PET-OMAD-S (machine-learned potential) run on Pt3Pd2In [Fddd], -3% biaxial strain in the (001) plane finished: energy relative to the unstrained cell = 24.16 meV/atom, mean in-plane stress, positive in tension = -7.862 GPa
PBEsol run on Ti6Al2O [P-3m1] finished: volume = 14.7 Å³ per atom
DD-r2SCANH run on ordered Mg0.5Hg0.5Te [Fdd2] finished: calculated band gap = 1.76 eV
optB88-vdW run on CBr3F3Ge [C2/m], at 1 GPa finished: mean electron effective mass = 1.63 electron masses
MACE-MPA-0 (machine-learned potential) run on V4N [Pm-3m], -1% biaxial strain in the (110) plane finished: volume = 12.2 Å³ per atom
PET-OMat-S (machine-learned potential) run on Zr2Ir2Cu [C2/c] finished: volume = 17.4 Å³ per atom
MACE-MPA-0 (machine-learned potential) run on GeZrO3 [R3m] finished: shear modulus (Hill average) = 39.54 GPa, Young's modulus (Hill average) = 106.0 GPa, elastic constant C11 = 216.2 GPa, elastic constant C12 = 119.4 GPa, elastic constant C13 = 68.59 GPa, elastic constant C33 = 119.8 GPa
LDA run on Rb [Im-3m] finished: density of states within about 0.2 eV of the Fermi level = 0.891 states/eV per atom, mean Fermi velocity = 7.057 10⁵ m/s
SevenNet-0 (machine-learned potential) run on BaCu2Ga5 [Immm] (remark: without LO-TO splitting) finished: highest zone-center phonon frequency = 238 cm⁻¹
HSE06 run on PdTaNbTe6 [Cm] finished: calculated band gap = 0.00 eV
LDA run on Hf2TaVCr8 [P-4m2] finished: density of states within about 0.4 eV of the Fermi level = 0.818 states/eV per atom
HSEsol run on UAuSb2 [P4/nmm], +3% biaxial strain in the (001) plane, other dimensions held finished: density of states within about 0.4 eV of the Fermi level = 0.489 states/eV per atom